Simulation summary

When monoclinic ordered InGa0.5Al0.5S3 (Cm) (biaxially strained by +2% in the (010) plane) is calculated with HSE06@PBE, the calculated Eg (direct) is 2.469 eV.
We ran revPBE on a free-standing 2D crystal of Ce2TeI2 (cell parameters taken from La2TeI2) and found that its total magnetic moment per atom is 0.5 μB/atom.